crystal & space group & system & functional & remark & result \\
\hline
Ga1 In1 O4 Zn1 & No. 10 & indium vacancy, ordered-cation cell, In site, coordination number 6 (O), d_avg = 2.19 Å, M = 2 μB (q = -1), M = 1 μB (q = -2) & DD-r2SCAN & one charge is never the lowest (negative U); such values missed their lab check & emission width at 0 K (electron capture at charge -1) 0.52 eV; emission width at 0 K (hole capture at charge -2) 0.48 eV \\
diamond (C) & - & substitutional osmium dopant, total spin moment of 1 μB in the +1 charge state and 0 μB in the 0 charge state & HISS & such values missed their lab check & emission width at 0 K (electron capture at charge +1) 0.16 eV; emission width at 0 K (hole capture at charge 0) 0.15 eV \\
monoclinic ZrO₂ & - & tungsten replacing zirconium, total spin moment of 0 μB in the +2 charge state and 1 μB in the +1 charge state & DFT (r2SCAN) & such values missed their lab check & emission width at 0 K (electron capture at charge +2) 0.53 eV \\
beta-Si₃N₄ & - & niobium replacing silicon, total spin moment of 0 μB in the +1 charge state and 1 μB in the 0 charge state & DD-r2SCAN & such values missed their lab check & emission width at 0 K (electron capture at charge +1) 0.56 eV; emission width at 0 K (hole capture at charge 0) 0.56 eV \\